Simulation summary

Zn2(CN2)Cl2 in C2/m, no. 12 was studied in r2SCAN+D4, where its formation energy equals -0.67 eV/atom.

CeCd2O2F4 in P-3m1, no. 164 was studied in r2SCAN+rVV10, where its formation energy equals -2.92 eV/atom.